Calculated properties

α-quartz silica, Cu_Si center, charge -2, spin 1/2, about C2 symmetry, nucleus: Cu with 4 O at 1.87 to 1.93 Å, part of the defect and with the most spin by DD-PBE0 on HSE06 geometries (remark: transition-metal guests' couplings missed their lab check; much of the isotropic part may be the PAW potential's error; the orbital term is left out, and may be large) → ⁶³Cu isotropic hyperfine constant -228 MHz